NaAgS (space group P-6m2) by DFT (PBEsol) (remark: without LO-TO splitting) => highest optical phonon frequency at Γ 224 cm^-1
Cd<sub>3</sub>HgSe<sub>2</sub>Te<sub>2</sub> (space group P3m1) by vdW-DF2 => average volume per atom 36.2 Å³ per atom
In<sub>3</sub>Ga<sub>2</sub>P<sub>2</sub>Sb<sub>3</sub> (space group C2), (010) plane strained biaxially by +1.6%, remaining dimensions unchanged by GW (G₀W₀@HSE06) => calculated minimum direct band gap 0.740 eV
Nb<sub>3</sub>Mo<sub>5</sub> (space group Fmmm) by HSEsol => near-Fermi-level density of states (DOS, window half-width ≈ 0.2 eV) 0.370 states/eV per atom
ordered InAs<sub>0.4</sub>Sb<sub>0.6</sub> (space group Imm2), (001) plane strained biaxially by -4.5%, remaining dimensions unchanged by r2SCAN+D4 => E(ε) − E(0) 50.08 meV/atom, mean in-plane normal stress in the tension-positive convention -6.160 GPa
BaMgAu<sub>2</sub>Ga (space group I-4m2) by DFT (PBEsol) => near-Fermi-level density of states (DOS, window half-width ≈ 0.2 eV) 0.533 states/eV per atom, polycrystalline shear modulus in the Voigt-Reuss-Hill approximation 17.97 GPa, polycrystalline Young's modulus (Hill) 49.12 GPa, elastic stiffness c11 83.61 GPa, elastic stiffness c12 48.02 GPa, elastic stiffness c13 52.85 GPa
VSe2 (space group R3m), at 3 GPa by r2SCAN+D3(BJ) (remark: without LO-TO splitting) => highest optical phonon frequency at Γ 362 cm^-1
HfSn<sub>3</sub>O<sub>8</sub> (space group P-4m2), under uniaxial strain of -1% in the [001] direction by SevenNet-l3i5+D3(BJ) (machine-learned potential) => E(ε) − E(0) 0.530 meV/atom, stress along the uniaxial loading direction (positive for tension) -1.212 GPa
Fe7Ga (space group I4/mmm), +3% biaxial strain in the (110) plane, other dimensions held by DFT (PBEsol) => net spin moment 2.04 Bohr magnetons per atom
Fe2P-type Pd<sub>2</sub>Ge, (0001) plane strained biaxially by +1% by DFT (PBEsol) => lowest zone-centre optic mode frequency (negative when imaginary) 61.62 cm^-1
InAg6Al (space group P-6m2) by DFT-LDA => near-Fermi-level density of states (DOS, window half-width ≈ 0.2 eV) 0.306 states/eV per atom
MgAlIn<sub>2</sub> (space group F222) by r2SCAN+rVV10+SOC => near-Fermi-level density of states (DOS, window half-width ≈ 0.4 eV) 0.373 states/eV per atom, formation energy referenced to the I4/mmm phases of MgIn<sub>3</sub> and MgAl<sub>3</sub> 66.19 meV/atom
CuGe<sub>2</sub>P<sub>3</sub> (space group Imm2), lattice fixed to that of CuGe<sub>2</sub>As<sub>3</sub> by hybrid DFT (HSE06) => near-Fermi-level density of states (DOS, window half-width ≈ 0.2 eV) 0.035 states/eV per atom
BaF4Sn (space group Amm2) by PBEsol+D3 => calculated band-gap energy 2.95 eV
La<sub>2</sub>CN<sub>2</sub>O<sub>2</sub> (space group P-3m1) by SevenNet-0 (machine-learned potential) => polycrystalline shear modulus in the Voigt-Reuss-Hill approximation 20.63 GPa, polycrystalline Young's modulus (Hill) 57.94 GPa, elastic stiffness c11 145.3 GPa, elastic stiffness c12 75.02 GPa, elastic stiffness c13 76.10 GPa, elastic stiffness c33 166.9 GPa
Cu3Y3SeS5 (space group P31m) by B3LYP => calculated minimum direct band gap 2.022 eV
Cu2CdIn2Se5 (space group Cm) by MACE-MPA-0+D3(BJ) (machine-learned potential) => formation energy -0.43 eV atom⁻¹
In2O3 (space group C2/m) by DFT (r2SCAN) => lowest zone-centre optic mode frequency (negative when imaginary) 46.05 cm^-1, average ε<sub>∞</sub> 4.490, polarization-averaged long-wavelength refractive index 2.119; vs lab value: In2O3 (Ia-3): electronic permittivity = 4.08 (single crystal), refractive index = 1.95 (at 1250 nm)
In<sub>3</sub>GaSe<sub>2</sub>S<sub>2</sub> (space group R3m) by PET-OMat-S+D3(BJ) (machine-learned potential) => average volume per atom 26.5 Å³ per atom
GaIBr (space group C2/m) by r2SCAN+D3(BJ) => bulk modulus 10 GPa
YTi2N3 (space group P-3m1) by DFT (PBEsol) => average volume per atom 10.7 Å³ per atom
NbMoSi<sub>4</sub>C<sub>6</sub> (space group Pmm2) by HSE12s => calculated band-gap energy 0.00 eV
ScZrAl4 (space group F-43m) by PET-OMat-S (machine-learned potential) => average volume per atom 17.9 Å³ per atom
ZrCo<sub>2</sub>P<sub>2</sub> (space group P-3m1) by DFT (PBEsol) => average volume per atom 13.7 Å³ per atom